DFT results

monoclinic Sr6Ru2MnO12 (C2/m); PBE+U; largest atomic spin magnetic moment: 3.770 μ_B
tetragonal Sr2YCr3O8 (P4/mmm); DFT-r2SCAN; largest atomic spin magnetic moment: 2.710 μ_B
monoclinic SrFe2Al2O7 (C2/c); DFT-r2SCAN; largest atomic spin magnetic moment: 3.990 μ_B
Cs3CoF5 (P4/mbm); DFT-r2SCAN; largest atomic spin magnetic moment: 2.700 μ_B